Ba₃NbP₃O (No. 62) by r²SCAN+rVV10 shifted to the HSE06 gap → RI (long-wavelength limit) 2.68, high-frequency dielectric constant 7.16, refractive index at a wavelength of 589 nm 3.64, long-wavelength birefringence 0.388, Δn at 589 nm 1.238, direct optical absorption onset E_onset at 1 μm⁻¹ 1.93 eV
K2NaMoF6 (Fm-3m) by r²SCAN+U shifted to the HSE06 gap → RI (long-wavelength limit) 1.49, high-frequency dielectric constant 2.21, refractive index at a wavelength of 589 nm 1.50, Vd 69, direct optical absorption onset E_onset at 1 μm⁻¹ 7.88 eV, calculated optical absorption onset relative to Eg 3.58 eV
C₂₀H₁₈O₈ (No. 2) by r²SCAN+rVV10 shifted to the HSE06 gap → RI (long-wavelength limit) 2.15, high-frequency dielectric constant 4.63, refractive index at a wavelength of 589 nm 1.85, long-wavelength birefringence 0.811, Δn at 589 nm 1.549, direct optical absorption onset E_onset at 1 μm⁻¹ 1.36 eV
TbHo2TmN4 (P2/m) by r²SCAN shifted to the HSE06 gap → RI (long-wavelength limit) 3.06, high-frequency dielectric constant 9.39, refractive index at a wavelength of 589 nm 2.93, long-wavelength birefringence 0.003, Δn at 589 nm 0.012, direct optical absorption onset E_onset at 1 μm⁻¹ 1.21 eV